First-principles data

## LiMnGeF7 (space group P2)
r²SCAN+rVV10 results
V/N: 11.2 Å3/atom

## Bi2Sn5As2Te5 (space group R-3m)
r²SCAN+rVV10 results
V/N: 30.0 Å3/atom